Simulation summary

formula & symmetry & theory & remark & result \\
\hline
TiPt$_2$Se$_6$ (titanium platinum selenide) & P-3m1 & PBE+D3(BJ) & - & energy of formation -0.61 eV per atom \\
SrPbO3 & Pm-3m & GGA-PBE & doubtful & density of states within about 0.2 eV of the Fermi level 0.129 states/eV per atom \\